{"formula": "monoclinic KPuSnS3", "sg": "P21/m", "xc": "r²SCAN+rVV10", "electron effective mass [m_e]": 9.10}
{"formula": "tetragonal Co2TiIn", "sg": "P4/mmm", "xc": "r2SCAN", "interband ε2 (3 eV)": 23, "interband ε2 (5 eV)": 12}